Calculated properties

Crystal & Symmetry & Case & Theory & Remark & Result & experiment \\
\hline
Ag2S & Cmcm & - & r2SCAN+rVV10 & - & mass per unit volume 7.09 g/cc; energy above the lowest-energy combination of other phases -46 meV/atom; cohesive energy (E$_{coh}$) 3.25 eV per atom & Ag2S (P21/c): cohesive energy 3.03 eV per atom (heats of formation); Ag2S (acanthite, P21/c): density 7.3 g/cm³ (specific gravity) \\
triclinic Ca$_4$HfZr$_4$Ge$_7$O$_{28}$ & #1 & spin polarisation off & r²SCAN & - & ΔE$_f$ -2.8 eV per atom & - \\
cubic BiRhS & #198 & - & a search for surface states (r2SCAN) & a narrow gap among heavy atoms, without spin-orbit coupling & calculated energy depth to which empty surface states extend into the bandgap 0.19 eV; calculated band gap narrowing due to occupied surface states 0.19 eV; calculated combined extension of occupied and unoccupied surface states into the gap 0.38 eV & - \\
orthorhombic BaPd$_2$Zn$_2$ & #70 & - & r²SCAN & - & mass per unit volume 7.12 g/cc; energy above the lowest-energy combination of other phases 34 meV/atom; cohesive energy (E$_{coh}$) 3.18 eV per atom; total density of states (TDOS) at E$_F$ 0.37 per eV per atom & - \\
orthorhombic ScSe$_3$ & #63 & - & r2SCAN+D4 & - & mean atomic volume 21 Å^3/atom & - \\
monoclinic CaV(PO$_4$)$_2$ & #12 & - & harmonic phonons (r2SCAN+U, with PBEsol+U's Born charges) & - & minimum Γ-point optical phonon frequency using r2SCAN with a Hubbard U correction (imaginary modes negative) 20 cm-1; r2SCAN+U wavenumber of the highest optical mode at Γ excluding the non-analytical term 1199 cm-1; r2SCAN+U frequency of the lowest cell-doubling zone-boundary phonon (imaginary modes listed as negative) -63 cm-1; imaginary soft-mode frequency from r2SCAN with a Hubbard U correction (most negative value, 0 if none) -63 cm-1; highest lattice vibrational frequency from r2SCAN with a Hubbard U correction 1208 cm-1 & - \\
chalcopyrite AgGaSe$_2$ & - & - & r²SCAN & - & B$_0$ 57 GPa & bulk modulus 65 GPa (chalcopyrite) \\
LaMg5Ga2 & Immm & (103) surface & r2SCAN+rVV10 & - & E$_{surf}$ 1.0 J/m2 & - \\
orthorhombic Ga$_{10}$Ge$_2$O$_{19}$ & #36 & - & r²SCAN & - & magnetic moment 0.0 μ_B/atom & - \\
orthorhombic TiTaN & #65 & - & r²SCAN & - & mass per unit volume 10.48 g/cc; energy above the lowest-energy combination of other phases 121 meV/atom; cohesive energy (E$_{coh}$) 7.00 eV per atom; total density of states (TDOS) at E$_F$ 0.51 per eV per atom & - \\
orthorhombic HfVSi & #62 & - & r²SCAN & - & mean atomic volume 16 Å^3/atom & - \\
tetragonal MgGa$_2$SiN$_4$ & #121 & - & r²SCAN & - & vertical energy gap from the conduction band edge to the next band up 0.73 eV; smallest energy separation to the next band among states near the valence band maximum 0.48 eV; lowest hole effective mass in any crystal direction 0.83 m0; largest principal effective mass of holes 1.65 m0; abs(E$_v$↑ − E$_v$↓) 0.00 eV; energy separation to the next band at the valence band maximum 0.66 eV & - \\